First-principles data

LAK with a full core hole on r²SCAN geometries gives an O atom (neighbours Ga at 1.82 Å (which has 4 O), Zn at 1.89 Å (4 O), Zn at 1.90 Å (5 O)) in low-density amorphous InGaZnO4 (5.53 g/cm³) (no defects, quench #6, broadening = 1 eV, energy calibrated to expt. ZnO peak) (remark: not checked against measurements; a learned potential made the glass) an O K-edge absorption intensity at the top of peak 1 of 3 (as a cross section) of 1.06 Mb, an O K-edge XAS peak cross-section (peak 2 of 3) of 0.98 Mb and an O K-edge NEXAFS cross section at the 3rd of 3 maxima of 0.41 Mb.
RPBE//rev-vdW-DF2 gives Si2H6(ads) → SiH3SiH2(ads) + H(ads) over Cp-precovered (1.9 per nm²) Ni/Si-terminated NiSi(111) (lateral cell area: 1.54 nm²) (remark: not checked against measurements) an energy of reaction with all species adsorbed separately of -1.33 eV.
ωB97M-V/SMD//B3LYP-D4 gives the second transition state in the aqueous cleavage of the Ge-O bond of Ge(OH)3-OGe(OH)3 (a cluster model of GeO2) by H3PO4 (1 further explicit water, etchant at 1 mol/L, associative path; at this point: H transfer) a Wiberg bond index of the Ge–O bond to the leaving group of 0.71, an IAO-derived charge of the germanium center of 1.76 e and a charge of the departing O atom in the intrinsic atomic orbital basis of -0.93 e.
HISS predicts that vanadium replacing Zr in monoclinic zirconia (P2_1/c, monoclinic) (total spin moment of 1 μB in the +2 charge state and 0 μB in the +1 charge state) (remark: the same atoms are lower as another defect) has a total mass-weighted distortion ΔQ (+2/+1) of 2.64 amu^½ Å and a ΔR_max between charge states +2 and +1 of 0.15 Å.
ωB97M-V/SMD//B3LYP-D4 gives the second saddle point on the aqueous H2O2 cleavage path of the Ge-O bond of Ge(OH)-OGeOH (cluster model of GeO) with the H2O2 O-O bond unbroken (3 further explicit waters, etchant at 1 mol/L, associative path; at this point: 3 H transfers) a Wiberg bond index of the Ge–O bond to the leaving group of 0.61, an IAO-derived charge of the germanium center of 0.79 e and a charge of the departing O atom in the intrinsic atomic orbital basis of -0.88 e.
r²SCAN+rVV10//rev-vdW-DF2 gives the reaction Hf(CH3)2Cp2(g) + SiH3CH3(g) → HfSi(s) + 2 CpH(g) + 1/2 C2H4(g) + 2 CH4(g) (remark: this method missed its lab check, putting depositions too far uphill) a ΔE_rxn (electronic) of 0.43 eV, a thermodynamic driving force as ΔG of reaction at 200 °C, each gas at 1 bar of -1.03 eV, a thermodynamic driving force as ΔG of reaction at 300 °C, each gas at 1 bar of -1.35 eV and a thermodynamic driving force as ΔG of reaction at 400 °C, each gas at 1 bar of -1.66 eV.
RPBE on r²SCAN geometries gives V migration by the vacancy mechanism in Ti3SiC2 (P63/mmc) (on Si's site, paired with a vacancy of Si) (remark: the same calculation in r2SCAN missed its lab check) an activation energy of diffusion at a fixed vacancy concentration of 0.97 eV.
r²SCAN molecular dynamics gives the recoil ejection of Zn from the surface of wz-ZnO(10-10) (bare, then O exchanged for 2 F, 0.7/nm²) (θ = 0° kick along the outward normal to Zn, anchored by 2 Zn-O and 2 Zn-F bonds, 1.36 Å below the highest atom, 1.34 nm² cell, 0 K) (remark: not checked against measurements; may be off, as the trajectory didn't conserve energy well; it passes close to another atom) a recoil ejection threshold for Zn leaving as ZnF of 8.98 eV.
transition-state theory on rev-vdW-DF2//r²SCAN+rVV10 gives the reaction InMe3 → InMe2* + Me* (dissociative adsorption) on clean TiN(100) (lateral cell area of 1.16 nm²) (remark: r2SCAN+rVV10 missed its lab check on barriers; a structure isn't fully relaxed) a log10 of the rate constant in s⁻¹ from the adsorbed state at 100 °C of 4.3, a log10 of the rate constant in s⁻¹ from the adsorbed state at 200 °C of 6.1, a log10 of the rate constant in s⁻¹ from the adsorbed state at 300 °C of 7.2 and a log10 of the rate constant in s⁻¹ from the adsorbed state at 400 °C of 8.0.
PBEsol ΔSCF on r²SCAN+rVV10 geometries predicts that a Cl atom (in Cl2OV; bonded to V; accepting an H bond from O; Cl-V 2.24 Å) of the adsorbed product of the step O-H* + VOCl3 → O-VOCl2* + HCl on hydroxylated α-Al2O3(0001), with 15.3 bridging OH per nm² (coverage 0.73 per nm²) (remark: not checked against measurements; the product may have lower forms) has a Cl 2p3/2 BE shift (reference: Cl attached to V in VOCl3 vapor) of -3.62 eV.
optB88-vdW//rev-vdW-DF2 predicts that MoO2Cl2 at Si-terminated MoSi2(112) (tetragonal polymorph) precovered by 4.0 N(CH3)2 per nm² (lateral cell area: 1.24 nm²) (remark: the same calculation in rev-vdW-DF2 missed its lab check on clean surfaces; the surface itself rearranges; it may split as it lands; an adsorbed state may be short-lived) has a change in adsorption energy relative to the clean surface (positive = weaker binding) of 0.21 eV.
HSE06 on r²SCAN geometries gives an In atom (bonded to 5 O; to 6 O without the defect; 3.23 Å from the defect) at an O vacancy holding two H (charge 0; as two H on metals; the missing O was bonded to 2 Ga; nearest metals Ga at 1.7 Å, Ga at 1.9 Å, Ga at 2.6 Å, In at 3.4 Å and In at 3.5 Å) in amorphous indium-gallium oxide (1:2 In:Ga) (remark: such values missed their lab check, which had only other elements; a learned potential made the glass; includes a lasting rearrangement of the glass) an indium-115 quadrupolar coupling C_Q of 291 MHz.
HSE06 predicts that Lu on Hf's site in monoclinic HfO2 (P21/c) (charge 0, spin 1/2, about C1 symmetry, nucleus: O with 2 Hf at 2.01 to 2.03 Å and 1 Lu at 2.24 Å, 2.85 Å from the atom with the most spin) (remark: a lower, rearranged state exists) has an oxygen-17 hyperfine interaction tensor eigenvalue closest to zero of 1.35 MHz, a ¹⁷O HFC principal value Aii (second largest in magnitude) of 1.57 MHz, an oxygen-17 hyperfine interaction tensor eigenvalue farthest from zero of -11.1 MHz and a core-polarization contribution to the ¹⁷O isotropic hyperfine coupling constant of 3.39 MHz.
HSE06 predicts that a Si dangling bond (backed by three Si, a centre of the Pb family) with P in place of the Si near the interface of SiO2/Si0.75Ge0.25(110) strained to Si (distance from interface 2 into the Si0.75Ge0.25: 0.8 Å) (remark: one site in one model; not checked against measurements) has a passivation reaction energy (negative if exothermic) exchanging atoms with black P and Si (Fermi level at mid-gap of Si0.75Ge0.25) of -1.47 eV.
HSE06 on r²SCAN+rVV10 geometries gives Sc-doped antipolar orthorhombic Pbca ZrO2 with 12.5% Sc on the cation sites and 3.12% charge-compensating O vacancies on the O sites (on a (111) polar-phase template at 0% epitaxial strain, in its own energetically favored orientation, one Zr28Sc4O62 quasirandom configuration) (remark: not checked against measurements; the polar phase is strongly distorted) a highest occupied state relative to that of the polar Pca2_1 film (anion alignment) of -0.11 eV and an E_CBM − E_CBM(polar Pca21 film), aligned at the anions of -0.04 eV.
rev-vdW-DF2 gives (CH3)2NNH2* dissociation to CH3N(CH2)NH2* and H* on the Ru(0001) surface at a Cp precoverage of 1.9 nm⁻² (lateral cell area: 1.59 nm²) (remark: this method missed its lab check on clean surfaces' barriers; any barrier to entering the layer is left out) a transition-state energy relative to the gas-phase reactant of -0.62 eV.
harmonic transition-state theory on r²SCAN+rVV10//rev-vdW-DF2 predicts that the reaction CCHCHCHC* → CCHCHCC* + H* on Al-terminated D023-ZrAl3(110) (remark: the same calculation in rev-vdW-DF2 missed its lab check on barriers) has a 200 °C forward rate constant, log10(k/s⁻¹) of 2.4, a 300 °C forward rate constant, log10(k/s⁻¹) of 4.3, a 400 °C forward rate constant, log10(k/s⁻¹) of 5.6 and a log₁₀(k_−1/s⁻¹), reverse step, per site with θ = 1 for each reacting adsorbate, T = 300 °C of 4.3.
PBEsol on HSE06 geometries predicts that an oxygen divacancy (VO–VO) in rutile germanium dioxide (charge +1, spin 1/2, about C2h symmetry, nucleus: O with 3 Ge at 1.88 to 1.93 Å, 1.93 Å from the atom with the most spin, mean of 2 alike) has an isotropic ¹⁷O hyperfine constant A_iso of -5.63 MHz, a ¹⁷O dipolar hyperfine coupling T (A∥ = a_iso + 2T) of -0.94 MHz, a ¹⁷O quadrupolar coupling constant CQ of 8.16 MHz and a net unpaired spin inside the atomic Voronoi polyhedron of 0.005 electrons.
r²SCAN-D4/SMD//B3LYP-D4 with no outer waters gives the aqueous conversion of [Ta(C6H6NO6)(OH)2(H2O)] (pentagonal bipyramidal, singlet, ligand bound by 1 amine N and 3 carboxyl O) to [Ta(C6H6NO6)(OH)2] (octahedral, singlet, ligand bound by 1 amine N and 3 carboxyl O) (balanced by liquid water; ligand, in any protonation state: nitrilotriacetate) (remark: not checked against measurements) a standard Gibbs energy change at 25 °C of 14.4 kJ mol⁻¹.
r²SCAN+rVV10 gives the band of the Hf-N stretch of N bonded to two C and Hf (mixed with the rock of CH3 bonded to N; 2 modes per cell) at the reacting site after the step Hf-O-H* + Hf(NMe2)4 → Hf-O-Hf(NMe2)3* + HNMe2 (earlier: HfCl4 binds at O-H and loses Cl as HCl, then H2O replaces the grafted group's Cl with OH, releasing HCl (three times)) on OH-terminated α-cristobalite SiO2(101) with 4.9 single Si-OH groups per nm² (A_cell = 1.6 nm²) (remark: the product may have lower forms) an average bond length for the stretching mode of 2.034 Å, a bond-parallel Cartesian force constant k∥ between the two bonded atoms of 18.0 eV/Å² and a proportion of the band due to the named motion of 34 %.
HSE06 on r²SCAN geometries gives an O atom (bonded to 1 Ga and 3 Zn; 3.63 Å from the defect) at an O vacancy (charge +2; the missing O was bonded to 2 Ga and 1 Zn; nearest metals Zn at 2.3 Å, Ga at 2.9 Å, Ga at 2.9 Å, Zn at 3.0 Å and Zn at 3.2 Å) in amorphous gallium-zinc oxide (1:5 Ga:Zn) (remark: such values missed their lab check; a learned potential made the glass; includes a lasting rearrangement of the glass) a C_Q (e²qQ/h) of ¹⁷O of -2.74 MHz.
harmonic transition-state theory on optB88-vdW//rev-vdW-DF2 gives the reaction SiF3N(CH3)2* → N(CH3)2* + SiF3* on Si/Ti-terminated C54-TiSi2(131) (axes a < b < c) (remark: the same calculation in rev-vdW-DF2 missed its lab check on barriers; DFT didn't follow the whole path) a 200 °C forward rate constant, log10(k/s⁻¹) of 9.7, a 300 °C forward rate constant, log10(k/s⁻¹) of 10.2, a 400 °C forward rate constant, log10(k/s⁻¹) of 10.5, a log₁₀(k_−1/s⁻¹), reverse step, per site with θ = 1 for each reacting adsorbate, T = 300 °C of 2.4 and a log10 of the fraction of gas-phase collisions with the surface that lead to reaction at 300 °C of 0.0.
r²SCAN+rVV10 gives a gain peak (mostly the C-H stretch of CH3 bonded to In and Mo) in the infrared difference spectrum (after less before, reacting groups only, field normal to the surface, 20 cm-1 line width) of the step InMe3 → InMe2* + Me* on adsorbate-free Mo(110) (A_cell = 1.1 nm²) (remark: such values missed their lab check in r2SCAN+rVV10; the product may have lower forms) a harmonic frequency of 2550 cm⁻¹.
r²SCAN+rVV10 gives the reaction GeH4(g) → GeH3* + H* (dissociative adsorption; GeH3 goes to the Ga atom and H to the P atom) at two bonded surface atoms (bare Ga and bare P) on clean GaP(110) (1.25 nm² cell) (remark: charges from the smooth valence density) a Σq_Bader over the gas-derived atoms at the TS of -0.13 e and a total Bader charge of the incoming gas-phase atoms with the products adsorbed of -0.51 e.
HSE06 ΔSCF on r²SCAN+rVV10 geometries predicts that a C atom (in C4H10AlO; bonded to H, O and 2 C) of reacted AlMe2(OiPr) (split into C4H10AlClO (with Cl from the slab, with no bond to the surface) and CH3 (on Ge)) on Cl-terminated Si0.5Ge0.5(100)-(2×1) (one Cl per dimer atom) (θ = 0.82 nm⁻²) (remark: its lab check passed, but had no case like this; one random arrangement of the alloy; other products may be lower) has a C 1s binding energy (referenced to the vacuum level of the adsorbate-free surface, calibrated to one measured line) of 291.27 eV.
HSE06 gives interstitial H near the Si3N4/Si(111) interface (3.1 Å deep in the amorphous Si3N4 measured from interface #2, number of Si bonds 2 for charge +1 e and 1 for charge -1 e) (remark: one site in one model; one charge is only metastable; includes a wider rearrangement of the stack; the H stays a proton, with its electrons on the stack's own atoms; not converged with the cell's size; this method missed its lab check; includes rebonding) a vertical charge transition level above the Si VBM (charge 0 → +1) of 0.50 eV, a relaxation energy after the vertical transition from charge 0 to +1 of 1.24 eV and a mass-weighted distortion ΔQ (+1/0) of 11.9 amu^½ Å.
harmonic transition-state theory on RPBE//rev-vdW-DF2 gives the reaction CoH(PF3)4* → CoH(PF3)3* + PF3* on Co/Si-terminated CoSi(100) precovered with 2.6 N(CH3)2 per nm² (1.56 nm² cell) (remark: it may split as it lands; only an estimate, as no saddle converged; may be too fast, as any rise to the separated fragments isn't counted; the reactant is unbound in this method, so this means little) a 200 °C forward rate constant, log10(k/s⁻¹) of -17.1, a 300 °C forward rate constant, log10(k/s⁻¹) of -12.1 and a 400 °C forward rate constant, log10(k/s⁻¹) of -8.7.
r²SCAN+rVV10 gives Y-doped, O-deficient tetragonal HfO2 (P42/nmc) with Y on 12.5% of cation sites and compensating vacancies on 3.12% of O sites (on a (001) polar-phase template at +2% epitaxial strain, in its own energetically favored orientation, one Hf28Y4O62 quasirandom configuration) (remark: the tetragonal cell is distorted, and is tetragonal only on average) a volumetric mass density of 9.420 g/cm^3 and an effective polar-mode frequency of 278 cm⁻¹.
PBEsol ΔSCF on r²SCAN+rVV10 geometries gives a Hf atom (in a molecule with no bond to the surface; bonded to 4 N) of intact adsorbed Hf(NEtMe)4 on NH2- and NH-covered beta-phase Si3N4(0001) (6.0 and 6.0 per nm², respectively) (θ = 0.67 nm⁻²) (remark: not checked against measurements; less sure for a transition metal in a compound) a shift in Hf 4f7/2 binding energy from that of Hf with 4 N nearest neighbours in Hf(NEtMe)4 vapour of -0.50 eV.
PBEsol on HSE06 geometries predicts that Al on La's site next to F on O's site in hexagonal La2O3 (P-3m1) (charge 0, spin 1/2, on the O site with 6 La at a mean 2.73 Å, about C1 symmetry, nucleus: La with 6 O at 2.34 to 2.94 Å and 1 F at 2.72 Å, with the most spin) (remark: the cell is far too small for this state) has a net unpaired spin inside the atomic Voronoi polyhedron of 0.128 electrons.
r²SCAN gives V_Si near the interface of Hf0.5Zr0.5O2 over SiO2 on Si(001) (7.2 Å into the silicon beneath its SiO2-covered top (001) surface (interface 1), position bonded to 4 Si) (remark: one site in one model; a nearby site is lower; a lower state of another sort isn't counted; the defect moves or rebonds away from this site; the same calculation in HSE06 missed its lab check) an effective correlation energy U for defect charge q = 0 of 0.26 eV and an effective correlation energy U for defect charge q = -1 of 0.22 eV.
HSE06 ΔSCF predicts that an O atom (bonded to 1 H at 0.97 Å, 2 Zn at 1.97 to 2.00 Å and 1 In at 2.44 Å; bonded to the added H; 1.1 Å into the amorphous InGaZnO4 from the interface) at an O vacancy with added H (charge +3; 0.3 Å into the amorphous InGaZnO4 from the interface) in a stack of SiO2 on InGaZnO4 (both amorphous, model 2) (remark: atoms' shifts narrowly missed their lab check; one small model of the interface; includes a wider rearrangement of the stack; atoms move off their sites; the passivant doesn't stay bonded at the defect) has an O 1s binding energy shift relative to the average inside the defect-free amorphous InGaZnO4 of 3.05 eV.